When ordered Mg0.25Zn0.75O in Pm is calculated with DFT (PBE), the ΔH_f is -1.75 eV per atom. When Ce4AuCdCu2 in Pmmm is calculated with DFT (PBE), the ΔH_f is -0.22 eV per atom. We ran PET-OMat-S (machine-learned potential) on In4Al4As3Sb5 in Pmm2 and found that its ΔH_f is -0.18 eV per atom. When Sr2MnReO6 in Fm-3m is calculated with DFT (PBE) (remark: doubtful: it includes the strain energy of another functional's geometry), the ΔH_f is -2.18 eV per atom. We ran DFT (PBE) on LiRuIn2 in Fm-3m and found that its ΔH_f is -0.14 eV per atom. When PbGe9 in Cm is calculated with DFT (PBE), the ΔH_f is 0.07 eV per atom. When ordered Ta0.5Nb0.5C in P-6m2 is calculated with DFT (PBE), the ΔH_f is -0.48 eV per atom. We ran DFT (PBEsol) on Ag6GaSb in Pmm2 and found that its ΔH_f is -0.01 eV per atom. In the lab, AgGaTe2 (I-42d) shows a formation enthalpy of -140.2 kJ/mol, or -0.3633 eV/atom. When AgGaTe2 (silver gallium ditelluride) in R3m is calculated with rev-vdW-DF2, the ΔH_f is 0.01 eV per atom. When ordered Sc0.75Al0.25N in R-3m is calculated with DFT (PBEsol), the ΔH_f is -1.87 eV per atom. When Cd2Mg2S3Te in Pmmm is calculated with r2SCAN meta-GGA, the ΔH_f is -0.97 eV per atom. We ran MACE-MPA-0 (machine-learned potential) on ordered Sn0.25Si0.75C in P-43m and found that its ΔH_f is 0.06 eV per atom.